DFT results

Mo(110), with half a layer of O in threefold hollows (2×1), inhibitor layer of butanethiol (bound by BuSH → C4H9S* + ½ H2), 1.82 nm² cell | RPBE//r2SCAN+rVV10 (remark: r2SCAN+rVV10 missed its lab check on layers' densities and losses) | incremental reaction energy per molecule from 0 to 0.6 molecules per nm²: -0.76 eV | incremental reaction energy per molecule from 0.6 to 1.1 molecules per nm²: -0.60 eV | incremental reaction energy per molecule from 1.1 to 1.7 molecules per nm²: -0.58 eV | incremental reaction energy per molecule from 1.7 to 2.2 molecules per nm²: -0.39 eV | incremental reaction energy per molecule from 2.2 to 2.8 molecules per nm²: -0.47 eV | incremental reaction energy per molecule from 2.8 to 3.3 molecules per nm²: 0.01 eV